Calculated properties

Q: What does rev-vdW-DF2 give for the reaction SiHF2* → SiHF* + F* on Pt(111) (remark: not checked against measurements)?
A: The reaction energy (each species adsorbed separately) is 1.48 eV.

Q: What does RPBE//rev-vdW-DF2 give for SiF₂I₂* dissociation to SiF₂I* and I* on Mo/Si-terminated t-MoSi₂(110) (remark: not checked against measurements)?
A: The reaction energy (each species adsorbed separately) is -1.15 eV.

Task: estimate the r2SCAN+rVV10//rev-vdW-DF2 result for the reaction CCCC* → 2 C2* on Sc/Si-terminated ScSi(010) (axes c < a < b) (remark: not checked against measurements).
Answer: reaction energy (each species adsorbed separately) -0.47 eV

Task: estimate the r2SCAN+rVV10//rev-vdW-DF2 result for surface reaction Si₃H₈* → SiH₃SiH₂* + SiH₃* over Si-terminated C54-phase TiSi₂(111) pre-covered by 5.9 I atoms per square nanometre (1.36 nm² cell) (remark: not checked against measurements; it may split as it lands; the layer rearranges into a higher form than its reference, and a lower one may exist; the surface itself rearranges; the layer has a lower arrangement that the search missed).
Answer: reaction energy (each species adsorbed separately) -0.28 eV

Task: estimate the rev-vdW-DF2//r2SCAN+rVV10 result for the reaction GaCl3(g) → GaCl2* + Cl* (dissociative adsorption; GaCl2 goes to the N rest atom and Cl to the Al adatom) at an adatom and the nearest rest atom (bare Al and bare N) on clean AlN(000-1)-2×2 with Al adatoms (1.00 nm² cell) (remark: not checked against measurements; other bonds change too).
Answer: reaction energy (from the separated reactants to the product) -4.53 eV

Task: estimate the optB88-vdW//rev-vdW-DF2 result for the Langmuir–Hinshelwood step HCOOH* + F* → HCOO* + HF* on the (111) surface of Rh precovered with 9.9 F per nm² (1.01 nm² cell) (remark: not checked against measurements; an adsorbed state may be short-lived).
Answer: reaction energy (each species adsorbed separately) -0.74 eV

Task: estimate the HSE06-D3(BJ)//r2SCAN+rVV10 result for the etch step (*Ge)SiBr3 → *GeBr + SiBr2(g) (SiBr2 leaving) on H-terminated Ge(111) (one H per surface Ge atom) (1.25 nm² cell) (remark: r2SCAN+rVV10 missed its lab check on desorption).
Answer: reaction energy (to the separated products) 2.24 eV and desorption energy of the gaseous product 0.72 eV

Task: estimate the RPBE//rev-vdW-DF2 result for the reaction cyclo[CH(SiI2)CHCHCHCH]* → (Cp)* + SiI2* on Ni/Si-terminated NiSi(010) (axes b < a < c) (remark: not checked against measurements; a bond is so stretched that an adsorbate may be little more than its pieces).
Answer: reaction energy (each species adsorbed separately) -0.46 eV

Q: What does PBE0-D3(BJ) on r2SCAN+rVV10 geometries give for the reaction Si-C + HCl → Si-Cl + H-C of one molecule with one Si-C bond in H-free amorphous silicon oxycarbide with 9 at.% C (Si₄₂C₁₀O₆₄ model) (lowest found in a search over such bonds) (remark: the same calculation in r2SCAN+rVV10 missed its lab check on reaction energies; the glass is a bond-switching model)?
A: The reaction energy (from the free gas and the empty glass, negative if favourable) is -1.75 eV.

Task: estimate the rev-vdW-DF2//r2SCAN+rVV10 result for the reaction Cl* + H* → HCl(g) (recombinative desorption) at the two atoms of the upper terrace's last dimer (Si-Cl and Ge-H) on 2×1-reconstructed Si(001) with rebonded SB steps and no spectator adsorbates (4.73 nm² cell) (remark: not checked against measurements; a bare dimer is flat rather than buckled in some state; a structure isn't fully relaxed; other bonds change too; the steps were kept buckled, though a level form with spins is lower in some methods).
Answer: reaction energy (to the separated products) 2.07 eV

Q: What does r2SCAN+rVV10 give for the etch step (*N)2(*NH)Si(NH2) + HCl(g) → (*N)2(*NH)SiCl + NH3(g) (HCl replacing NH2) on amorphous Si₃N₄ slab bearing 4.3 NH₂ and 4.3 NH per square nanometer of surface (at the Si that starts bonded to N at 1.71, N at 1.71, N at 1.81 and N at 1.85 Å, whose 1.71 Å bond breaks, 1.16 nm² cell) (remark: not checked against measurements; its edge-sharing tetrahedra may be unusually reactive; one patch of a glass that a learned potential made; one site of one small amorphous model; the surface is metastable, as it has a lower form)?
A: The reaction energy (from the separated reactants to the separated products) is -0.28 eV, the reaction energy (from the separated reactants to the adsorbed products, before desorption) is -0.82 eV and the desorption energy of the gaseous product is 0.54 eV.

Q: What does rev-vdW-DF2//r2SCAN+rVV10 give for the etch step *SH + *SH → *S + H2S(g) (H2S forming from SH and a neighbouring SH; once the site has reacted with 2 HF) on sphalerite-type ZnS(110), clean surface (1.22 nm² cell) (remark: not checked against measurements; the initial surface has a lower form; the initial surface may have a lower form)?
A: The reaction energy (to the separated products) is -0.02 eV and the reaction energy (to the adsorbed products, before desorption) is -0.69 eV.

Q: What does optB88-vdW//rev-vdW-DF2 give for the surface reaction Al(CH₃)BrCl* → Al(CH₃)Br* + Cl* on aluminum-terminated D023-ZrAl₃(110) (remark: this method puts whole depositions too far uphill)?
A: The reaction energy (each species adsorbed separately) is 0.02 eV.

Task: estimate the ωB97M-V//r2SCAN+rVV10 result for the ligand transfer F* + AlCl(CH3)2 → Cl* + AlF(CH3)2, which hands Cl to a top Zr atom (originally bonded to 5 F and 3 O; already with 2 Cl in place of as many F) on ZrO₂(1̄11) (monoclinic, fluorinated surface, 18.0 F/nm²) (1.33 nm² cell) (remark: not checked against measurements; the ligand ends on another atom; the starting surface has a lower form; the surface is metastable, as it has a lower form).
Answer: reaction energy (from the most strongly bound state found to the separated products) 2.05 eV

Q: What does rev-vdW-DF2 give for the formation of Al(CH₃CH(CH₂)CH₃)3* and Cl* from Al(CH₃CH(CH₂)CH₃)3Cl* on the Ni₂Al₃(101̄1) slab terminated by Al atoms (remark: this method puts whole depositions too far uphill)?
A: The reaction energy (each species adsorbed separately) is -0.19 eV.

Task: estimate the r2SCAN+rVV10//rev-vdW-DF2 result for the loss of one H atom from adsorbed CH₃OH to the Ru(0001) surface, leaving CH₃O* and H*, at a CH₂CHCH₂ precoverage of 2.9 per nm² (1.02 nm² cell) (remark: not checked against measurements).
Answer: reaction energy (each species adsorbed separately) -0.95 eV

Task: estimate the r2SCAN+rVV10//rev-vdW-DF2 result for the reaction MoH2Cp2* + H* → MoHCp2* + H2* on Si-terminated Mo5Si3(110) (remark: this method puts whole depositions too far uphill).
Answer: reaction energy (each species adsorbed separately) 0.26 eV

Q: What does HSE06-D3(BJ)//r2SCAN+rVV10 give for the reaction CH3* + H* → CH4(g) (recombinative desorption) at two neighbouring top atoms (C-CH3 and C-H) on otherwise H-covered diamond(111) surface (0.88 nm² cell) (remark: not checked against measurements; a structure isn't fully relaxed)?
A: The reaction energy (to the adsorbed products, before desorption) is 3.22 eV and the desorption energy of the gaseous product is 0.15 eV.

Task: estimate the rev-vdW-DF2 result for the dissociative step CoH → Co + H with all species adsorbed on Co/Si-terminated CoSi₂(110) (remark: this method puts whole depositions too far uphill).
Answer: reaction energy (each species adsorbed separately) -0.13 eV

Q: What does rev-vdW-DF2//r2SCAN+rVV10 give for the reaction O-H* + (O)2TaCl3* → (O)3TaCl2* + HCl (later ligand exchange; following O-H* + TaCl5 → O-TaCl4* + HCl and then O-H* + O-TaCl4* → (O)2TaCl3* + HCl; the grafted Ta is bonded to two O and one OH of the surface) on (0001) surface of α-Al₂O₃, hydroxylated with 15.3 bridging OH per nm² (1.37 nm² cell) (remark: not checked against measurements)?
A: The reaction energy (to the separated products) is 1.40 eV, the reaction energy (to the adsorbed products, before desorption) is 0.88 eV and the desorption energy of the gaseous product is 0.51 eV.

Task: estimate the RPBE//r2SCAN+rVV10 result for the reaction O-TaCl4* + AlHMe2 → O-TaHCl3* + AlMe2Cl (ligand swap with a co-reactant; following O-H* + TaCl5 → O-TaCl4* + HCl; the grafted Ta is bonded to one O and one OH of the surface) on α-cristobalite SiO2(101) with 4.9 single silanols per nm² (1.63 nm² cell) (remark: not checked against measurements).
Answer: reaction energy (from the separated reactants to the separated products) -0.43 eV, reaction energy (from the separated reactants to the separated products, at the best site found) -0.72 eV, reaction energy (from the separated reactants to the adsorbed products, before desorption) -0.97 eV and desorption energy of the gaseous product 0.53 eV

Q: What does RPBE//r2SCAN+rVV10 give for the reaction F* + H* → HF(g) (recombinative desorption) at two neighbouring top atoms (C-F and C-H) on otherwise H-covered 4H-SiC(000-1) (0.98 nm² cell) (remark: not checked against measurements)?
A: The reaction energy (to the separated products) is 2.49 eV, the reaction energy (to the adsorbed products, before desorption) is 2.25 eV and the desorption energy of the gaseous product is 0.24 eV.

Task: estimate the rev-vdW-DF2 result for the fragmentation of surface-bound Al(N(CH₃)₂)3Cl into Al(N(CH₃)₂)2Cl and N(CH₃)₂ adsorbates on the aluminum-terminated (100) face of NiAl (remark: this method puts whole depositions too far uphill).
Answer: reaction energy (each species adsorbed separately) -0.75 eV

Q: What does r2SCAN+rVV10 give for the reaction Si-H + HBr → Si-Br + H2 of one molecule with one Si-H bond in a-SiCN:H with 21 at.% H (modeled as Si₄₆N₃₂C₂₆H₂₈) (at one 1.5 Å bond picked as typical, with the attacked Si bonded to H at 1.50, C at 1.82, C at 1.84 and C at 1.88 Å, and the leaving H to 1 Si) (remark: this method missed its lab check on reaction energies; the glass is a bond-switching model; this glass's gap and easiest reactions may be those of defects)?
A: The reaction energy (from the free gas and the empty glass, with the by-product removed to the gas, negative if favourable) is -0.47 eV.

Q: What does r2SCAN+rVV10 give for the reaction In-O + HBr → In-Br + H-O of one molecule with one In-O bond in InGaZnO₄ in non-crystalline form (lowest found in a search over such bonds) (remark: this method missed its lab check on reaction energies; a learned potential made the glass; the search is unsure in glasses with a metal; includes a lasting rearrangement of the glass)?
A: The reaction energy (from the free gas and the empty glass, negative if favourable) is -0.39 eV.

Task: estimate the RPBE//rev-vdW-DF2 result for H elimination from adsorbed CH₃CH₂CH₂ to adsorbed CH₃CH₂CH on Si-terminated ZrSi₂(021) (lattice axes c < a < b) (remark: not checked against measurements).
Answer: reaction energy (each species adsorbed separately) 0.43 eV

Q: What does rev-vdW-DF2 give for CH₃OH(a) → CH₃O(a) + H(a) on the Ir(111) surface with a preadsorbed chlorine density of 7.8 atoms/nm² (1.03 nm² cell) (remark: not checked against measurements; the layer rearranges into a higher form than its reference, and a lower one may exist; the search may have missed a lower arrangement of the layer)?
A: The reaction energy (each species adsorbed separately) is 1.01 eV.

Q: What does rev-vdW-DF2//r2SCAN+rVV10 give for the reaction SiH2Cl* → SiH2* + Cl* (decomposition of an adsorbed fragment; the group's Cl moves to a surface Si atom that is three or more bonds from its site, and its Si atom bonds to a surface Si atom that is two bonds from its site) at the two atoms of one dimer (Si-SiH2Cl and Si-Cl) on Si(001) 2×1 surface without co-adsorbates (2.36 nm² cell) (remark: not checked against measurements; a state with two lone dangling bonds may have a lower, spin-polarized form; the reference surface relaxed to a lower form)?
A: The reaction energy is -0.29 eV.

Task: estimate the r2SCAN+rVV10//rev-vdW-DF2 result for H₂* → 2 H* on N(CH₃)₂-precovered Mo(321) (3.6 N(CH₃)₂/nm²) (1.11 nm² cell) (remark: not checked against measurements; an adsorbed state may be short-lived; it may split as it lands).
Answer: reaction energy (each species adsorbed separately) -1.52 eV

Task: estimate the r2SCAN+rVV10//rev-vdW-DF2 result for the reaction H2* → 2 H* on Al/Cu-terminated θ-CuAl2(101) (remark: not checked against measurements).
Answer: reaction energy (each species adsorbed separately) -0.78 eV

Task: estimate the optB88-vdW//rev-vdW-DF2 result for the reaction Ta(cyclo[CCHCHCHCH])(CO)4* → Ta(CO)4* + cyclo[CCHCHCHCH]* on N-terminated ε-TaN(10-11) (remark: this method puts whole depositions too far uphill; an adsorbate's ring lies on the surface, and has nearly left its metal).
Answer: reaction energy (each species adsorbed separately) -1.34 eV

Q: What does rev-vdW-DF2//r2SCAN+rVV10 give for the reaction O-H* + O-SiH3* → (O)2SiH2* + H2 (later ligand exchange; following O-H* + SiH3(NiPr2) → O-SiH3* + HNiPr2; the grafted Si is bonded to two O of the surface) on hydroxylated HfO₂(1̄11) of the monoclinic phase, with 2.3 terminal and 2.3 bridging OH groups per nm² (1.31 nm² cell) (remark: not checked against measurements)?
A: The reaction energy (to the separated products) is -0.12 eV, the reaction energy (to the separated products, at the best site found) is -0.55 eV and the reaction energy (to the adsorbed products, before desorption) is 0.06 eV.